First-principles data

HSE06 gives ScHf2N3 (P-3m1) an energy of formation of -1.9 eV/atom.